Calculations on Mn4Hg2SeTe5 (Cm) with DFT (PBEsol) yield a ΔH_f of 0.0 eV atom⁻¹.

Calculations on cubic Rb2LiAsF6 (Fm-3m, cubic) with PET-MAD-S 1.6+D3(BJ) (machine-learned potential) yield a ΔH_f of -2.8 eV atom⁻¹.

With PBEsol+SOC, we obtain for hexagonal LaAg3Al2 (P6/mmm, hexagonal) (remark: doubtful: it includes the strain energy of another functional's geometry) a ΔH_f of -0.3 eV atom⁻¹.

Calculations on monoclinic SrCr2O5 (P21/m, monoclinic) with DFT (PBEsol) yield a ΔH_f of -2.2 eV atom⁻¹.